Calculated properties

According to r2SCAN+rVV10, tetragonal tetrachlorosilane (SiCl4) (I41/amd, no. 141) has a crystallographic density Dx of 1.94 g/cm3, an energy above the lowest-energy combination of other phases of 15 meV/atom and a cohesive energy of 3.50 eV/atom. Experiment gives SiCl4 (phase not stated) a density of 1.9 g/cm³ (176 K).